Simulation summary

An In atom (bonded to 4 O at 2.11 to 2.19 Å and 1 S at 2.57 Å; bonded to the added S; 0.8 Å into the amorphous Al2O3 from the interface) at an O vacancy with added S (charge +2; 1.6 Å into the amorphous InGaZnO4 from the interface) in a stack of amorphous InGaZnO₄ capped with amorphous Al₂O₃ was studied in HSE06 hybrid DFT (remark: one small model of the interface), where its IAO-derived net atomic charge q(In) in the ground state equals 1.21 e.